DFT results

BaAlGaB2O7 in R3, +2.4% uniaxial strain along [11-20]
functional: r²SCAN+D4
calculated band gap E_g: 4.97 eV

CaCuAl in P4/nmm, on the lattice of CaPtAl
functional: DFT (LDA)
DOS within ~0.2 eV of E_F: 0.525 states/eV per atom

Hf2SnS2Se4 in P3m1
functional: HSE06+D3(BJ)
remark: doubtful: it includes the strain energy of another functional's geometry
formation energy: -1.24 eV atom⁻¹

alpha-quartz SiO2 in P3_221, under an applied pressure of 1.5 GPa
functional: WC
calculated band gap E_g: 6.07 eV
measured: SiO2 (quartz, P3121) at ambient pressure: band gap = 9.0 eV (approximate)

KAgZn3S4 in Cm
functional: r²SCAN+rVV10
formation energy: -0.90 eV atom⁻¹

ordered Ba0.5Ca0.5S in P6_3/mmc
functional: SCAN+rVV10
calculated E_g (direct): 3.006 eV

ordered Zn0.4Cd0.6S0.2Se0.8 in Imm2, (001) in-plane biaxial strain of +0.75%
functional: Stillinger-Weber (force field)
mean atomic volume: 25.3 A^3/atom

CdPb4S2Se3 in Imm2
functional: r²SCAN+SOC
calculated E_g (direct): 0.801 eV

TiHfAu in P4/nmm
functional: DFT-HSE06
calculated band gap E_g: 0.00 eV

Al2In2NAsSb2 in Fmm2
functional: DFT-PBEsol
lowest Γ-point phonon frequency excluding acoustic modes (imaginary reported as negative): 53.24 cm-1

Pd3Hg in I4/mmm, lattice fixed to that of Pd3In
functional: HSE12s
lowest Γ-point phonon frequency excluding acoustic modes (imaginary reported as negative): 120.8 cm-1

Cd3Hg2SeTe4 in R3m, -2.4% biaxial strain in the (10-10) plane
functional: DFT-r2SCAN
remark: without LO-TO splitting
top zone-centre optical mode: 170 cm-1

SrCaLi2P2 in P-3m1
functional: DFT-r2SCAN
formation energy: -1.17 eV atom⁻¹

Nb4Mo3Pt in Pmmm, +4.5% biaxial strain in the (001) plane, other dimensions held
functional: DFT-r2SCAN
lowest Γ-point phonon frequency excluding acoustic modes (imaginary reported as negative): 41.20 cm-1

ordered CdS0.4Te0.6 in I-4m2
functional: PET-OMAD-S (machine-learned potential)
Voigt–Reuss–Hill shear modulus: 14.59 GPa
VRH Young's modulus: 39.65 GPa
single-crystal elastic constant C11: 72.50 GPa
single-crystal elastic constant C12: 28.14 GPa
single-crystal elastic constant C13: 41.03 GPa
single-crystal elastic constant C33: 55.62 GPa

antifluorite Ca2Sn
functional: TM
calculated E_g (direct): 0.672 eV
measured: Ca2Sn (Pnma): band gap = 0.9 eV (298 K, from conductivity slope or optical absorption edge, not stated which)